Simulation summary

| Crystal | Symmetry | Functional | Colour parameter L* | CIELAB a* | b* value | Colour coordinate C* (CIELAB) |
|---|---|---|---|---|---|---|
| monoclinic La4RuCu | C2/c | r2SCAN | 76 | -1 | 3 | 4 |